DFT results

1. MoO2Br2 adsorbed on Mo(110) already carrying 6.2 O adatoms per square nanometre, 1.12 nm² surface supercell: rev-vdW-DF2 (remark: the layer rearranges into a higher form than its reference, and a lower one may exist; it may split as it lands) shortest bond from adsorbate Mo to surface Mo 2.51 Å, shortest bond from adsorbate Br to surface Mo 2.71 Å, shortest bond from adsorbate O to surface Mo 2.07 Å, longest Mo-Br bond length within the adsorbate 2.66 Å, longest Mo-O bond length within the adsorbate 2.11 Å
2. MoO2(HCl)NCl adsorbed on Mo/N-terminated β-Mo2N(001): rev-vdW-DF2 (remark: some starts fell apart, so it may be short-lived) shortest bond from adsorbate Mo to surface Mo 2.68 Å, shortest bond from adsorbate Cl to surface Mo 2.44 Å, shortest bond from adsorbate N to surface Mo 1.75 Å, shortest bond from adsorbate O to surface Mo 1.98 Å, longest Mo-Cl bond length within the adsorbate 2.81 Å, Cl-H bond length within the adsorbate 1.31 Å